## aqueous reaction of water with the SiGe model cluster Ge(SiH3)(OH)2-SiH3 that breaks the Ge–Si bond, direct pathway with no adduct intermediate, in pure water, 2 extra water molecules treated explicitly
PBE0-D3(BJ)/SMD//B3LYP-D4 results
remark: this method missed its lab check
ΔG(separated reactants → reactant complex) at 25 °C: 11.2 kJ/mol
relative Gibbs free energy of TS1 (Ge-O bond making, Ge-Si bond breaking, 25 °C, separated reactants = 0): 158.4 kJ/mol
ΔG of the intermediate vs. separated reactants (bond broken, new group bound to the center, 25 °C): 151.5 kJ/mol
ΔGPC relative to isolated reactants (T = 25 °C): 0.3 kJ/mol

## breaking of the Ge-O bond in a cluster model of GeO2, Ge(OH)3-OGe(OH)3, on reaction with OH⁻ in the aqueous phase, 1 additional explicit water molecule(s), etchant 1 mol/L, associative pathway
LC-ωPBE-D3(BJ)/SMD//B3LYP-D4 results
remark: this method missed its lab check; with so few waters the separated reactants lie too high, so the etchant seems too reactive
ΔG(separated reactants → reactant complex) at 25 °C: -45.1 kJ/mol
ΔG_TS1 referenced to the separate reactants (Ge–O bond making and H transfer, T = 25 °C): -24.0 kJ/mol
relative Gibbs energy of the intermediate adduct (25 °C, separated reactants taken as zero): -51.7 kJ/mol
ΔG of TS2 vs. separated reactants (Ge–O cleavage, 25 °C): -15.7 kJ/mol
ΔGPC relative to isolated reactants (T = 25 °C): -44.4 kJ/mol

## the aqueous cleavage of the Si-N bond of Si(OH)3-NHSiH3 (a cluster model of silicon nitride) by HF2⁻, 1 further explicit water, etchant at 1 mol/L, associative path
DLPNO-CCSD(T)/CBS//B3LYP-D4 plus ωB97M-V/SMD solvation results
remark: this method missed its lab check; with so few waters the separated reactants lie too high, so the etchant seems too reactive
ΔG(separated reactants → reactant complex) at 25 °C: 8.8 kJ/mol
ΔG‡(TS1) vs. separated reactants (Si–F formation, 25 °C): 37.7 kJ/mol
Gibbs free energy of the first intermediate (adduct) relative to the separated reactants at 25 °C: 20.7 kJ/mol
G(TS2, 2 H transfers) − G(separated reactants) at 25 °C: 68.7 kJ/mol
Gibbs energy ΔG of the 2nd intermediate (addition complex) relative to the infinitely separated reactants at 25 °C: 9.7 kJ/mol
G_rel of the 3rd TS (Si-N bond-breaking step, T = 25 °C, zero at isolated reactants): 15.9 kJ/mol

## Si(SiH3)3-Br + OH⁻ (Si-Br cleavage in water, cluster model of halogen-etched Si), 1 explicit waters beyond the reactants, c(etchant) = 1 mol/L, direct, no adduct
ωB97M-V/SMD//B3LYP-D4 results
remark: this method missed its lab check; with so few waters the separated reactants lie too high, so the etchant seems too reactive
ΔG(separated reactants → reactant complex) at 25 °C: 28.7 kJ/mol
ΔGPC relative to isolated reactants (T = 25 °C): -116.5 kJ/mol

## aqueous oxidation of the Si-Sb bond of SiH2(OH)-SbH2 (a cluster model of antimony-doped silicon) by ClO⁻, microsolvated by 3 additional waters, 1 mol/L etchant, concerted oxidation
ωB97M-V/C-PCM//B3LYP-D4 results
remark: this method missed its lab check
ΔG(separated reactants → reactant complex) at 25 °C: 22.7 kJ/mol
Gibbs energy of the transition state relative to the separated reactants (Si-O forms, Sb-O forms, Si-Sb breaks and O-Cl breaks, 25 °C): 38.8 kJ/mol
ΔGPC relative to isolated reactants (T = 25 °C): -397.1 kJ/mol

## cleavage of the Si-H bond of Si(GeH3)3-H (a cluster model of SiGe) by OH⁻ with N(CH3)4⁺ in aqueous solution, associative route in 1 M pre-associated etchant with 3 extra explicit solvent waters
r2SCAN-D4/SMD//B3LYP-D4 results
remark: this method missed its lab check
ΔG(separated reactants → reactant complex) at 25 °C: 25.0 kJ/mol
ΔG‡(TS1) vs. separated reactants (Si–O formation, 25 °C): 49.7 kJ/mol
relative Gibbs energy of the intermediate adduct (25 °C, separated reactants taken as zero): 31.0 kJ/mol
G_rel of the second TS (Si–H bond rupture with H transfer, 25 °C, zero at the isolated reactants): 74.5 kJ/mol
ΔGPC relative to isolated reactants (T = 25 °C): -63.6 kJ/mol

## acidic Nb–N hydrolysis of NbO(OH)2-NHNbO(OH)2 (oxidized Nb nitride surface cluster) with H3O⁺(aq), 3 extra explicit H2O, [etchant] = 1 M, hydrolysis pathway
PBE0-D3(BJ)/SMD//B3LYP-D4 results
remark: this method missed its lab check; includes the metal's uptake of water; the metal may hold too few waters; forms with a further bridge, which can be much lower, were left out
ΔG(separated reactants → reactant complex) at 25 °C: -49.7 kJ/mol
free energy barrier to Nb–N bond breaking measured from the isolated reactants at 25 °C: -27.8 kJ/mol
ΔGPC relative to isolated reactants (T = 25 °C): -105.6 kJ/mol

## Ti–O bond cleavage in TiF3-OTi(OH)3 (a cluster model of TiO2) by HCl in aqueous solution, 3 more waters included explicitly, 1 mol dm⁻³ etchant with its components already associated, metal first takes up the new ligand
ωB97M-V/SMD//B3LYP-D4 results
remark: this method missed its lab check; includes the metal's uptake of water; the metal may hold too few waters; forms with a further bridge, which can be much lower, were left out
ΔG(separated reactants → reactant complex) at 25 °C: -55.8 kJ/mol
ΔG‡(TS1) vs. separated reactants (Ti–Cl formation, 25 °C): -34.3 kJ/mol
relative Gibbs energy of intermediate 1 (bond intact, new group other than H2O on the metal center, 25 °C, separated reactants = 0): -66.5 kJ/mol
TS2 free energy referenced to the free reactants (H-transfer step, T = 25 °C): -10.4 kJ/mol
G_rel of the 3rd TS (Ti-O bond-breaking step, T = 25 °C, zero at isolated reactants): -3.7 kJ/mol

## Si–N bond cleavage in the silicon nitride cluster model Si(NH2)F2-NHSiH3 by two HF molecules in aqueous solution, associative route in 1 M pre-associated etchant with 3 extra explicit solvent waters
LC-ωPBE-D3(BJ)/SMD//B3LYP-D4 results
remark: this method missed its lab check
ΔG(separated reactants → reactant complex) at 25 °C: 32.2 kJ/mol
ΔG‡(TS1) vs. separated reactants (Si–F formation, 25 °C): 36.0 kJ/mol
Gibbs free energy of the first intermediate (adduct) relative to the separated reactants at 25 °C: -36.4 kJ/mol
free energy of the second transition state (Si–F bond formation and hydrogen transfer) with respect to the isolated reactants at 25 °C: -16.3 kJ/mol
Gibbs energy ΔG of the 2nd intermediate (addition complex) relative to the infinitely separated reactants at 25 °C: -39.5 kJ/mol
relative free energy ΔG of the adduct INT3 at 25 °C with the separated reactants as reference: -113.1 kJ/mol

## the aqueous cleavage of the Si-Cl bond of Si(SiH3)3-Cl (a cluster model of silicon after a halogen's etch) by water, 1 further explicit water, in pure water, direct path with no adduct
r2SCAN-D4/SMD//B3LYP-D4 results
remark: this method missed its lab check
ΔG(separated reactants → reactant complex) at 25 °C: 22.9 kJ/mol
ΔGPC relative to isolated reactants (T = 25 °C): 26.0 kJ/mol

## aqueous Si-C bond breaking by two HF etchant molecules in the Si(OSiH3)2(OH)-CH3 cluster model of low-k carbon-doped oxide, associative route in 1 M pre-associated etchant with 3 extra explicit solvent waters
ωB97M-V/C-PCM//B3LYP-D4 results
remark: this method missed its lab check
ΔG(separated reactants → reactant complex) at 25 °C: 36.4 kJ/mol
ΔG_TS1 referenced to the separate reactants (Si–F bond making and H transfer, T = 25 °C): 84.5 kJ/mol
relative Gibbs energy of the intermediate adduct (25 °C, separated reactants taken as zero): 69.4 kJ/mol
ΔG‡ of TS2 for Si–C cleavage with 2 H transfers at 25 °C, measured from the separated reactants: 184.2 kJ/mol
ΔGPC relative to isolated reactants (T = 25 °C): -79.2 kJ/mol

## the aqueous cleavage of the Si-O bond of SiF3-OSi(OH)3 (a cluster model of SiO2) by H3PO4, 1 further explicit water, etchant at 1 mol/L, associative path
r2SCAN-D4/SMD//B3LYP-D4 results
remark: this method missed its lab check
ΔG(separated reactants → reactant complex) at 25 °C: 6.1 kJ/mol
Gibbs free energy of the first intermediate (adduct) relative to the separated reactants at 25 °C: -2.1 kJ/mol
Gibbs energy at 25 °C of the second transition state, where the silicon–oxygen bond forms, referenced to infinitely separated reactants: 30.6 kJ/mol
Gibbs energy ΔG of the 2nd intermediate (addition complex) relative to the infinitely separated reactants at 25 °C: 22.1 kJ/mol
relative free energy ΔG of the adduct INT3 at 25 °C with the separated reactants as reference: 35.8 kJ/mol
ΔG(TS4) vs. separated reactants (Si–O cleavage, 25 °C): 41.4 kJ/mol

## aqueous cleavage of the Si-O bond of Si(OSiH3)2(O⁻)-OSiH3 (a cluster model of SiO2 in an alkali) by HF with H3O⁺, associative route in 1 M pre-associated etchant with 3 extra explicit solvent waters
r2SCAN-D4/SMD//B3LYP-D4 results
remark: this method missed its lab check
ΔG(separated reactants → reactant complex) at 25 °C: -69.6 kJ/mol
ΔG_TS1 referenced to the separate reactants (Si–F bond making and H transfer, T = 25 °C): -31.4 kJ/mol
Gibbs free energy of the first intermediate (adduct) relative to the separated reactants at 25 °C: -48.5 kJ/mol
Gibbs energy ΔG of the 2nd intermediate (addition complex) relative to the infinitely separated reactants at 25 °C: -41.6 kJ/mol
ΔGPC relative to isolated reactants (T = 25 °C): -65.2 kJ/mol

## breaking of the Si-N bond by F⁻(aq) in silicon nitride modeled as the cluster Si(OH)3-NHSiH3, 6 additional explicit H₂O, etchant at 1 mol L⁻¹, associative reaction path
r2SCAN-D4/SMD//B3LYP-D4 results
remark: this method missed its lab check
ΔG(separated reactants → reactant complex) at 25 °C: -2.4 kJ/mol
ΔG‡(TS1) vs. separated reactants (Si–F formation, 25 °C): 28.6 kJ/mol
Gibbs free energy of the first intermediate (adduct) relative to the separated reactants at 25 °C: 18.2 kJ/mol
TS2 free energy referenced to the free reactants (H-transfer step, T = 25 °C): 34.3 kJ/mol
Gibbs energy ΔG of the 2nd intermediate (addition complex) relative to the infinitely separated reactants at 25 °C: 30.0 kJ/mol
relative free energy ΔG of the adduct INT3 at 25 °C with the separated reactants as reference: 19.7 kJ/mol

## aqueous reaction of water with the SiO2 model cluster SiF3-OSi(OH)3 that breaks the Si–O bond, +6 explicit H2O, pure H2O, associative
LC-ωPBE-D3(BJ)/SMD//B3LYP-D4 results
remark: this method missed its lab check
ΔG(separated reactants → reactant complex) at 25 °C: 8.1 kJ/mol
ΔG‡(TS1) vs. separated reactants (Si–O formation, 25 °C): 14.8 kJ/mol
Gibbs free energy of the first intermediate (adduct) relative to the separated reactants at 25 °C: -10.2 kJ/mol
Gibbs energy ΔG of the 2nd intermediate (addition complex) relative to the infinitely separated reactants at 25 °C: -13.1 kJ/mol
free energy of the third activated complex (H transfer) relative to the sum of the individual reactant free energies at 25 °C: 17.4 kJ/mol
relative free energy ΔG of the adduct INT3 at 25 °C with the separated reactants as reference: 14.6 kJ/mol

## reaction in which HF, acting with H3PO4, splits the Si–O bond of Si(CH3)(OH)2–OSiH3 (a cluster model of a low-dielectric-constant organosilicate) in water, associative route in 1 M pre-associated etchant with 3 extra explicit solvent waters
LC-ωPBE-D3(BJ)/SMD//B3LYP-D4 results
remark: this method missed its lab check
ΔG(separated reactants → reactant complex) at 25 °C: 20.7 kJ/mol

## the aqueous oxidation of the Si-H bond of Si-H on the dimer of a nine-atom cage cut from Si(100) and capped with H (a cluster model of silicon) by H2O2 with HCl, 3 further explicit waters, etchant at 1 mol/L, its parts already together, one-step oxidation
PBE0-D3(BJ)/SMD//B3LYP-D4 results
remark: this method missed its lab check
ΔG(separated reactants → reactant complex) at 25 °C: 27.0 kJ/mol
Gibbs energy barrier ΔG‡ from separated reactants, new Si-O and H-O bonds, cleaved Si-H and O-O bonds and H transfer, 25 °C: 111.6 kJ/mol
ΔGPC relative to isolated reactants (T = 25 °C): -392.5 kJ/mol

## Si–Si bond cleavage by aqueous NH2O⁻ at the (111)-like SiF-Si corner site of the H-terminated Si10 cage cluster, 3 additional explicit H₂O, etchant at 1 mol L⁻¹, associative reaction path
PBE0-D3(BJ)/SMD//B3LYP-D4 results
remark: this method missed its lab check
ΔG(separated reactants → reactant complex) at 25 °C: 25.0 kJ/mol
ΔG‡(TS1) vs. separated reactants (Si–O formation, 25 °C): 34.4 kJ/mol
Gibbs free energy of the first intermediate (adduct) relative to the separated reactants at 25 °C: -11.6 kJ/mol
Gibbs energy of the second transition state relative to the separated reactants (Si-O forms and Si-Si breaks, 25 °C): 45.9 kJ/mol
free energy of intermediate 2, with the bond cleaved and a new group on the centre, relative to the isolated reactants at 25 °C: 34.4 kJ/mol
free energy of the third activated complex (H transfer) relative to the sum of the individual reactant free energies at 25 °C: 31.5 kJ/mol

## rupture of the Si–N bond of Si(NHSiH3)(NH2)2-NHSiH3 (a molecular model of silicon nitride) by the OH⁻ anion together with the N(CH3)4⁺ cation in water, associative route in 1 M pre-associated etchant with 3 extra explicit solvent waters
ωB97M-V/C-PCM//B3LYP-D4 results
remark: this method missed its lab check
ΔG(separated reactants → reactant complex) at 25 °C: 23.5 kJ/mol
ΔG‡(TS1) vs. separated reactants (Si–O formation, 25 °C): 48.8 kJ/mol
Gibbs free energy of the first intermediate (adduct) relative to the separated reactants at 25 °C: 23.7 kJ/mol
TS2 free energy referenced to the free reactants (H-transfer step, T = 25 °C): 66.8 kJ/mol
Gibbs energy ΔG of the 2nd intermediate (addition complex) relative to the infinitely separated reactants at 25 °C: 66.9 kJ/mol
relative free energy ΔG of the adduct INT3 at 25 °C with the separated reactants as reference: 47.4 kJ/mol

## aqueous-phase rupture of the Ge–Si linkage in GeH3-SiH3, a cluster mimicking SiGe, by OH⁻ in the presence of N(CH3)4⁺, with 3 extra waters treated explicitly, 1 mol L⁻¹ preassembled etchant, direct pathway involving no adduct
ωB97M-V/C-PCM//B3LYP-D4 results
remark: this method missed its lab check
ΔG(separated reactants → reactant complex) at 25 °C: 37.6 kJ/mol
relative Gibbs free energy of TS1 (Ge-O bond making, Ge-Si bond breaking, 25 °C, separated reactants = 0): 97.9 kJ/mol
ΔG of the intermediate vs. separated reactants (bond broken, new group bound to the center, 25 °C): 88.3 kJ/mol
TS2 free energy referenced to the free reactants (H-transfer step, T = 25 °C): 100.8 kJ/mol
ΔGPC relative to isolated reactants (T = 25 °C): 16.2 kJ/mol

## Si-Si bond oxidation by H2O2 in water (silicon cluster model SiH(SiH3)2-SiH3), 1 mol/L etchant, direct one-step oxidation, no extra explicit H2O
r2SCAN-D4/SMD//B3LYP-D4 results
remark: this method missed its lab check
ΔG(separated reactants → reactant complex) at 25 °C: 24.9 kJ/mol
GTS − G_reactants (separated reactants) for making 2 Si-O bonds and breaking Si-Si and O-O, at 25 °C: 153.3 kJ/mol
ΔGPC relative to isolated reactants (T = 25 °C): -451.3 kJ/mol

## F⁻-mediated splitting of AlF2(H2O)-NHAl(OH)2(H2O) (AlN model cluster) at its Al–N bond under aqueous conditions, 3 additional explicit H₂O, etchant at 1 mol L⁻¹, path starting with binding of the new group at the metal center
PBE0-D3(BJ)/SMD//B3LYP-D4 results
remark: this method missed its lab check; includes the metal's uptake of water; the metal may hold too few waters; forms with a further bridge, which can be much lower, were left out
ΔG(separated reactants → reactant complex) at 25 °C: -7.6 kJ/mol
ΔG(separated reactants → TS1) for Al-F formation with 2 H transfers at 25 °C: 14.4 kJ/mol
free energy at 25 °C of the intermediate with the bond unbroken and a new non-aqua ligand on the metal centre, relative to the isolated reactants: -26.1 kJ/mol
ΔG of TS2 vs. separated reactants (Al–N cleavage, 25 °C): 14.8 kJ/mol
ΔGPC relative to isolated reactants (T = 25 °C): -72.5 kJ/mol

## reaction Si(SiH3)(OH)2-SiH3 + H2O (Si-Si cleavage, aqueous, Si cluster model), direct pathway with no adduct intermediate, in pure water, 2 extra water molecules treated explicitly
DLPNO-CCSD(T)/CBS//B3LYP-D4 plus ωB97M-V/SMD solvation results
remark: this method missed its lab check
ΔG(separated reactants → reactant complex) at 25 °C: 11.8 kJ/mol
free energy of TS1 (forming Si-O, breaking Si-Si) relative to isolated reactants at 25 °C: 112.0 kJ/mol
ΔG of the intermediate vs. separated reactants (bond broken, new group bound to the center, 25 °C): 101.8 kJ/mol
TS2 free energy referenced to the free reactants (H-transfer step, T = 25 °C): 105.4 kJ/mol
ΔGPC relative to isolated reactants (T = 25 °C): -91.5 kJ/mol

## aqueous cleavage of the Si-O bond of Si(OH)3-OB(OH)3⁻ (a cluster model of borosilicate glass) by two HF, associative route in 1 M pre-associated etchant with 3 extra explicit solvent waters
ωB97M-V/C-PCM//B3LYP-D4 results
remark: this method missed its lab check
ΔG(separated reactants → reactant complex) at 25 °C: -24.2 kJ/mol
ΔG‡(TS1) vs. separated reactants (Si–F formation, 25 °C): 18.9 kJ/mol
Gibbs free energy of the first intermediate (adduct) relative to the separated reactants at 25 °C: 14.4 kJ/mol
TS2 free energy referenced to the free reactants (H-transfer step, T = 25 °C): 28.3 kJ/mol
Gibbs energy ΔG of the 2nd intermediate (addition complex) relative to the infinitely separated reactants at 25 °C: -18.0 kJ/mol
G_rel of the 3rd TS (Si-O bond-breaking step, T = 25 °C, zero at isolated reactants): -2.3 kJ/mol